| Compound | Case | Method | Remark | Result |
|---|---|---|---|---|
| α-quartz SiO₂(0001) with 9.7 OH per nm², all in geminal Si(OH)2 pairs | etch step (*O)2Si(OH)2 + HF(g) + HF(g) → (*O)2SiF(OH) + HF(g) + H2O(g) (HF replacing OH, with a second HF as the proton's relay), 1.44 nm^2 surface supercell | HSE06-D3(BJ)//r²SCAN+rVV10 | not checked against measurements | co-adsorption energy of both molecules before reaction (negative if bound) -0.89 eV; reaction energy (from the separated reactants to the separated products) -0.07 eV; reaction energy (from the separated reactants to the adsorbed products, before desorption) -1.21 eV; desorption energy of both gaseous products 1.14 eV |
| (2×1) Si(100) with H on every dimer atom, one each | etch step (*Ge)(*Si)(*SiH)SiF + HF(g) + H2O(g) → (*Si)(*SiH)SiF2 + *GeH + H2O(g) (HF breaking the Si-Ge back bond, with H2O as the proton's relay; Ge in place of one of the site's Si neighbours), 1.18 nm^2 surface supercell | r²SCAN+rVV10 | not checked against measurements | co-adsorption energy of both molecules before reaction (negative if bound) -0.91 eV; reaction energy (from the separated reactants to the separated products) -0.73 eV; reaction energy (from the separated reactants to the adsorbed products, before desorption) -1.08 eV; desorption energy of the gaseous product 0.35 eV |